DFT results

[DFT (r2SCAN)] orthorhombic intermetallic CoNi3 in Pmma: net magnetic moment = 1.02 μB per atom [experiment: Co0.25Ni0.75 (alloy, fcc, Fm-3m): saturation moment per atom 0.876 μB (298 K)]
[DFT (r2SCAN)] rhombohedral Y2B2O in R-3m: net magnetic moment = 0.00 μB per atom
[DFT (r2SCAN)] rhombohedral tantalum tungsten carbide (Ta3WC3) in R3m: net magnetic moment = 0.00 μB per atom
[DFT (r2SCAN)] orthorhombic intermetallic La3Zn2Al3 in Cmcm: net magnetic moment = 0.00 μB per atom